Simulation summary

compound, space group, functional, "energy of mixing ΔE_mix (reference states: BeCd3Te4 and BeHg3Te4, both in space group I-42m) [meV atom⁻¹]"
HgCd2BeTe4, No. 121, hybrid DFT (HSE06), 0.892